Compound & Symmetry & Theory & Result \\
\hline
SnCrLi₂F₆ & P1, No. 1 & r2SCAN+U shifted to the HSE06 gap & long-wavelength index of refraction 1.61; electronic dielectric constant 2.59; n at 589 nm 1.64; double refraction at long wavelengths 0.033; birefringence Δn at 589 nm 0.039; Abbe's number 33 \\
YbFeOSe & P63mc & r2SCAN shifted to the HSE06 gap & long-wavelength index of refraction 3.20; electronic dielectric constant 10.2; n at 589 nm 2.79; double refraction at long wavelengths 0.186; birefringence Δn at 589 nm 0.474; direct absorption onset at α = 1 μm⁻¹ 1.52 eV \\
ZnTlBr₃ & P1, No. 1 & r2SCAN+rVV10 shifted to the HSE06 gap & long-wavelength index of refraction 2.01; electronic dielectric constant 4.05; n at 589 nm 2.08; double refraction at long wavelengths 0.061; birefringence Δn at 589 nm 0.071; Abbe's number 22 \\
UK₂OSe₃ & Immm, No. 71 & r2SCAN+rVV10 shifted to the HSE06 gap & long-wavelength index of refraction 2.62; electronic dielectric constant 6.89; n at 589 nm 2.96; double refraction at long wavelengths 0.667; birefringence Δn at 589 nm 1.507; direct absorption onset at α = 1 μm⁻¹ 1.25 eV \\
ScErO₂Se & P2₁/m, No. 11 & r2SCAN shifted to the HSE06 gap & long-wavelength index of refraction 2.28; electronic dielectric constant 5.22; n at 589 nm 2.38; double refraction at long wavelengths 0.144; birefringence Δn at 589 nm 0.178; Abbe's number 18 \\
PbTlF₃ & R3c, No. 161 & r2SCAN shifted to the HSE06 gap & long-wavelength index of refraction 1.87; electronic dielectric constant 3.50; n at 589 nm 1.92; double refraction at long wavelengths 0.063; birefringence Δn at 589 nm 0.073; Abbe's number 26 \\
TaOBrCl₂ & C2/m, No. 12 & r2SCAN+rVV10 shifted to the HSE06 gap & long-wavelength index of refraction 2.11; electronic dielectric constant 4.44; n at 589 nm 2.21; double refraction at long wavelengths 0.129; birefringence Δn at 589 nm 0.172; Abbe's number 15 \\
PtCr2O8 & C2/m & r2SCAN+rVV10 shifted to the HSE06 gap & long-wavelength index of refraction 2.53; electronic dielectric constant 6.40; n at 589 nm 2.77; double refraction at long wavelengths 0.157; birefringence Δn at 589 nm 0.257; direct absorption onset at α = 1 μm⁻¹ 2.50 eV \\
ordered In₀.₅Al₀.₅N & I4̄2d, No. 122 & r2SCAN shifted to the HSE06 gap & long-wavelength index of refraction 2.28; electronic dielectric constant 5.19; n at 589 nm 2.40; double refraction at long wavelengths 0.046; birefringence Δn at 589 nm 0.041; direct absorption onset at α = 1 μm⁻¹ 2.61 eV \\
La2Bi2Ti3O12 & I4/mmm & r2SCAN shifted to the HSE06 gap & long-wavelength index of refraction 2.30; electronic dielectric constant 5.28; n at 589 nm 2.37; double refraction at long wavelengths 0.026; birefringence Δn at 589 nm 0.032; Abbe's number 26 \\
Cs2LaInBr6 & P21/c & r2SCAN+rVV10 shifted to the HSE06 gap & long-wavelength index of refraction 1.86; electronic dielectric constant 3.45; n at 589 nm 1.92; double refraction at long wavelengths 0.028; birefringence Δn at 589 nm 0.032; Abbe's number 17 \\
IrGaCa₂O₆ & C2/m, No. 12 & r2SCAN shifted to the HSE06 gap & long-wavelength index of refraction 2.72; electronic dielectric constant 7.42; n at 589 nm 2.04; double refraction at long wavelengths 0.327; birefringence Δn at 589 nm 1.092; direct absorption onset at α = 1 μm⁻¹ 1.44 eV \\